Computed values

Task: estimate the r2SCAN+rVV10//rev-vdW-DF2 result for the dissociation of adsorbed NH2NH into adsorbed NH2N and H on Rh(211) (remark: the same calculation in rev-vdW-DF2 missed its lab check; the slab's lower magnetic state isn't used).
Answer: reaction barrier measured from the adsorbed reactant 1.24 eV

Q: What does optB88-vdW//rev-vdW-DF2 give for the ligand-dissociation step Ir(cyclo[CCHCHCHCH])* ⟶ Ir* + cyclo[CCHCHCHCH]* at the Ir(111) surface (remark: the same calculation in rev-vdW-DF2 missed its lab check)?
A: The reaction barrier measured from the adsorbed reactant is 0.88 eV.

Task: estimate the optB88-vdW//rev-vdW-DF2 result for the reaction CHNH* → HCN* + H* on Si-terminated IrSi(011) (axes b < a < c) (remark: the same calculation in rev-vdW-DF2 missed its lab check).
Answer: reaction barrier measured from the adsorbed reactant 1.72 eV

Q: What does RPBE//rev-vdW-DF2 give for the step with initial state CN* and final state C* + N* on Mo (321)?
A: The reaction barrier measured from the adsorbed reactant is 1.14 eV.

Q: What does optB88-vdW//rev-vdW-DF2 give for I atom transfer from adsorbed SiBrI to the Si-terminated (112) surface of tetragonal MoSi2, leaving SiBr* (remark: the same calculation in rev-vdW-DF2 missed its lab check)?
A: The reaction barrier measured from the adsorbed reactant is 0.08 eV.

Q: What does optB88-vdW//rev-vdW-DF2 give for cyclo[CH2CH2CH2CH2CH2]_ads → cyclo[CH2CH2CH2CH2CH]_ads + H_ads at the cobalt (0001) surface (remark: the same calculation in rev-vdW-DF2 missed its lab check)?
A: The reaction barrier measured from the adsorbed reactant is 0.92 eV and the transition-state energy referenced to the vapour-phase reactant is 0.32 eV.

Task: estimate the RPBE//rev-vdW-DF2 result for CHCHO* dissociation into HCO* and CH* on Ru(10-15).
Answer: reaction barrier measured from the adsorbed reactant 0.56 eV

Task: estimate the r2SCAN+rVV10//rev-vdW-DF2 result for the reaction SiBr3CH3* → SiBr3* + CH3* on Si-terminated C49-TiSi2(021) (axes a < c < b) (remark: the same calculation in rev-vdW-DF2 missed its lab check).
Answer: reaction barrier measured from the adsorbed reactant 1.82 eV and transition-state energy referenced to the vapour-phase reactant 1.36 eV

Task: estimate the RPBE//rev-vdW-DF2 result for the reaction Al(CH3CH(CH2)CH3)3I* → Al(CH3CH(CH2)CH3)2I* + CH3CH(CH2)CH3* on Al-terminated θ-CuAl2(001) (remark: only an estimate, as no saddle converged).
Answer: reaction barrier measured from the adsorbed reactant 0.20 eV

Task: estimate the r2SCAN+rVV10//rev-vdW-DF2 result for the reaction Al(C2H5)(CH3O)* → Al(C2H5)* + CH3O* on Al-terminated Al3Ta(110) (remark: the same calculation in rev-vdW-DF2 missed its lab check; the saddle has no imaginary mode on a rigid slab; the top lies below the separated reactants or products).
Answer: reaction barrier measured from the adsorbed reactant 0.62 eV

Q: What does RPBE//rev-vdW-DF2 give for the CHC* → C2* + H* step on the Si-terminated RhSi(011) slab (MnP prototype, axes b < a < c)?
A: The reaction barrier measured from the adsorbed reactant is 1.90 eV.

Task: estimate the optB88-vdW//rev-vdW-DF2 result for the reaction SiH2F* → SiHF* + H* on Si-terminated Mo3Si(110) (remark: the same calculation in rev-vdW-DF2 missed its lab check).
Answer: reaction barrier measured from the adsorbed reactant 0.23 eV